Calculated properties

Compound & System & Theory & Remark & Number of free holes contributed by each dopant atom \\
\hline
InP (F-43m) with Ca on 6.25% of the In sites (1.2×10²¹ cm⁻³) & periodic array of neutral dopants, at the undoped r2SCAN+rVV10 lattice, no spin-orbit coupling & TASK on r2SCAN geometries & not checked against measurements & 1 \\